According to GGA-PBEsol, Ba₈ZnGa₂ (C2/m, #12) has an average DOS within approximately ±0.4 eV of the Fermi level of 1.018 states/eV per atom. At the HSE level, a neutral Sn vacancy (site 1 of 4) in Sn8GeSi7 (P-4) (32-atom cell) shows a calculated gap between the highest occupied and lowest unoccupied levels of 0.000 eV. According to r²SCAN, a vanadium atom occupying a Ga lattice site in β-GaN (1 out of 16) has an energy of substitution of 0.02 eV. According to HSE, a (110) slab of Zr₄PdAu (P4/mmm, #123) (9.3 Å thick film) has a calculated Eg of 0.00 eV. According to MVS, a (100) thin film of IrSn₄ (ca. 13 Å thick, outermost tin exchanged for germanium) has an average DOS within approximately ±0.2 eV of the Fermi level of 0.365 states/eV per atom. At the GGA-PBEsol level, Al₃B₂N₄P (Imm2, #44) shows an average DOS within approximately ±0.4 eV of the Fermi level of 0.087 states/eV per atom and a mixing energy relative to B₅N₄P and Al₅N₄P in the Imm2 structure of 132.6 meV per atom. According to HSE, Hf₂TiN₂ (C2/m, #12) has an average DOS within approximately ±0.2 eV of the Fermi level of 0.271 states/eV per atom. According to r²SCAN, a (110) slab of Sc₄TiO₄Se₄ (C2/m, #12) (10.1 Å thick film) has an E_surf of 0.72 J/m^2. According to HSE, the V(Rb)⁰ defect (6-fold site) in Rb₄NiO₄ (C2/m, #12) (supercell of 36 atoms) has an average DOS within approximately ±0.4 eV of the Fermi level of 0.191 states/eV per atom, a spin polarisation of the electronic states near the Fermi level of -77.70 %, a net spin magnetization integrated over the cell of 9 Bohr magnetons and a largest atomic spin magnetic moment of 1.168 Bohr magnetons. According to r2SCAN+D3(BJ), InGaSe₃ (C2/m, #12) has an a-axis lattice constant of 13.24 angstrom, a b lattice parameter of 3.847 angstrom, a lattice parameter c of 10.44 angstrom, a crystal density of 5.284 g cm⁻³, an avg. NN distance rNN of 2.468 angstrom and a β (conventional cell) of 95.06 degrees. According to r²SCAN, a (100) slab of CaZn₃Al (I4mm, #107) (8.3 Å thick film) has an avg. NN distance rNN of 2.639 angstrom, a z_max − z_min of the slab's atomic positions of 6.866 angstrom and a smallest interatomic separation of 2.478 angstrom. According to HSE, a (100) slab of Au₉Sn (C2/m, #12) (4.7 Å thick film) (remark: doubtful: it includes the strain energy of another functional's geometry) has an E_surf of 0.92 J/m^2. At the r2SCAN+SOC level, a (110) slab of MgInSnBi (P4mm, #99) (7.3 Å thick film) (remark: doubtful: it includes the strain energy of another functional's geometry) shows an E_surf of 0.36 J/m^2. At the HSE level, the V(P)⁰ defect in KNa₂PO₃S (Cm, #8) (pure-element reservoirs, 32-atom supercell) (remark: doubtful: two programs disagree under PBEsol) shows a formation energy of 6.79 eV. According to r²SCAN, a neutral Te vacancy (site 3 of 3) in Cu2GeTe3 (Fdd2) (24-atom cell) has an average DOS within approximately ±0.4 eV of the Fermi level of 0.349 states/eV per atom. According to r2SCAN+D3(BJ), the Oᵢ⁰ defect in Hf₂Se₃Te (Pm, #6) (supercell of 24 atoms) has a maximum host-atom displacement of 0.934 angstrom. According to r²SCAN, RbGaPH (P3m1, #156) has an a-axis lattice constant of 3.959 angstrom and a lattice parameter c of 6.285 angstrom. According to r²SCAN, a (010) slab of Ni₃Sb₂As₂ (P2₁/c, #14) (12.7 Å thick film) has an E_surf of 0.82 J/m^2. According to GGA-PBEsol, a (001) slab of CoPt₂ (I4₁/amd, #141) (5.7 Å thick film) has an electron work function of 5.38 eV. According to r²SCAN, the Ni(Al) defect in orthorhombic perovskite ScAlO₃ (1 out of 8) has a net spin magnetization integrated over the cell of 1 Bohr magnetons and a largest atomic spin magnetic moment of 0.857 Bohr magnetons. According to PET-MAD-S 1.6 (machine-learned potential), the (110) surface of V3SiC (Cmcm) (11.5 Å film) has an E_surf of 3.07 J/m^2. According to HSE, the Co(Ag) defect in rocksalt AgCl (1 out of 16) has a calculated gap between the highest occupied and lowest unoccupied levels of 0.421 eV, a net spin magnetization integrated over the cell of 2 Bohr magnetons and a largest atomic spin magnetic moment of 1.905 Bohr magnetons. According to rev-vdW-DF2, the Ca(Sr) defect (site 2 of 2) in Sr₅Cu₂O₈ (I4/mmm, #139) (1 out of 15) (remark: doubtful: it includes the strain energy of another functional's geometry) has an energy of substitution of -0.26 eV. According to r²SCAN, the V(Hg)⁰ defect (site 1 of 2) in HgZn₂Te₃ (Cm, #8) (supercell of 36 atoms) (remark: doubtful) has a net spin magnetization integrated over the cell of 0.109 Bohr magnetons and a largest atomic spin magnetic moment of 0.034 Bohr magnetons.